First-principles data

gaseous BH(NMe3), name: hydrido(trimethylamine)boron by ωB97M-V//ωB97X-D3(BJ) (remark: a ground state's spin is unsure) → change in the cation's energy on relaxing from the neutral's geometry -0.49 eV
[Ba(C5H7O2)(H2O)7]+ in aqueous media, distorted tricapped trigonal prismatic, singlet, ligand bound by 2 carbonyl O; ligand, in any protonation state: acetylacetonate by B3LYP-D4/C-PCM with no outer waters → shortest bond length from Ba to the ligand's carbonyl O 2.760 Å, longest bond length from Ba to the ligand's carbonyl O 2.765 Å, shortest bond length from Ba to water 2.818 Å, longest bond length from Ba to water 2.939 Å
underdense amorphous InGaZnO4 of density 5.53 g/cm³, O atom (of a hydroxyl; neighbours Ga at 1.91 Å (which has 5 O), In at 2.18 Å (5 O); H at 0.973 Å; 0.97 Å from the defect) at interstitial H (charge -1; as a hydroxyl; nearest metals Ga at 2.4 Å, In at 2.8 Å, In at 2.8 Å, Ga at 2.9 Å and Zn at 2.9 Å) by r²SCAN (remark: not checked against measurements; a learned potential made the glass; it may ionize in a larger cell; metals trap two of the electrons, and in HSE06 such forms are almost never as stable as charge +1; includes a lasting rearrangement of the glass; without the cell's charged background, about 0.2 eV higher per unit of positive charge; with the core hole its sign may differ) → initial-state O 1s binding-energy shift (relative to its element's mean in the defect-free film) 0.18 eV, initial-state O 1s binding-energy shift (relative to the same atom without the defect) 0.25 eV
β-Ga2O3 (C2/m) with substitutional Zr_Ga at a concentration of 1.6×10²¹ cm⁻³ (4.17% of Ga sites), ordered array of neutral impurities, 6 nearest-neighbor O, pure host's r2SCAN lattice, local symmetry C_s, spin-orbit coupling neglected by LAK on r²SCAN geometries (remark: the same calculation in HSE06 missed its lab check) → optical effective mass along a (undoped host with as many electrons in rigid bands) 0.498 m_e, optical effective mass along b (undoped host with as many electrons in rigid bands) 0.478 m_e, optical effective mass normal to a and b (undoped host with as many electrons in rigid bands) 0.475 m_e
pristine Mo(110), surface Mo atom (bonded to 10 Mo, and to O and Cl of the adsorbate; 0.2 Å above the adsorbate-free surface's top heavy atom) beside intact adsorbed MoO2Cl2, surface coverage 0.89 nm⁻² by PBEsol ΔSCF on r²SCAN+rVV10 geometries (remark: its lab check passed, but had no case like this; partly dissociated, with a bond stretched by over 18%; at best metastable, as a reacted form is lower) → core-level Mo 3d5/2 binding energy (from the Fermi level, calibrated to one measured line) 228.07 eV, core-level Mo 3d5/2 binding-energy shift (relative to the substrate's own line) 0.18 eV
m-hafnium oxide, Zr atom occupying a Hf lattice site adjacent to an O interstitial, charge state 0, at the O site coordinated by 3 Hf at 2.04–2.14 Å by r²SCAN (remark: such values missed their lab check) → initial-state O 1s binding-energy shift from the perfect crystal (one atom 3.0 Å from the defect's centre) 0.08 eV, initial-state O 1s binding-energy shift from the perfect crystal (one atom 3.1 Å from the defect's centre, the lower in value of 2 sorts there) -0.08 eV, initial-state O 1s binding-energy shift from the perfect crystal (one atom 3.1 Å from the defect's centre, the higher in value of 2 sorts there) -0.02 eV, initial-state O 1s binding-energy shift from the perfect crystal (one atom 3.2 Å from the defect's centre) 0.07 eV, initial-state O 1s binding-energy shift from the perfect crystal (one atom 3.5 Å from the defect's centre, the 3rd highest in value of 3 sorts there) -0.10 eV, initial-state O 1s binding-energy shift from the perfect crystal (one atom 3.5 Å from the defect's centre, the 2nd highest in value of 3 sorts there) 0.02 eV
GaAs (F-43m) with C on 6.25% of the Ga sites (1.4×10²¹ cm⁻³), periodic array of neutral dopants, at the undoped r2SCAN lattice, site symmetry -43m by r²SCAN (remark: not checked against measurements) → mean nearest-neighbor distance of C 2.157 Å, displacement of C from the lattice site 0.00 Å, mean nearest-neighbor distance of the replaced atom in the undoped host 2.454 Å
amorphous-phase Ga2O3, O atom (bonded to 3 Ga; 2.64 Å from the defect) at an O vacancy holding one H (charge +1; as H on metal; the missing O was bonded to 3 Ga; nearest metals Ga at 1.8 Å, Ga at 2.0 Å, Ga at 2.9 Å, Ga at 3.0 Å and Ga at 3.4 Å) by LAK on r²SCAN geometries (remark: such values missed their lab check; a learned potential made the glass) → quadrupole coupling C_Q of ¹⁷O 4.68 MHz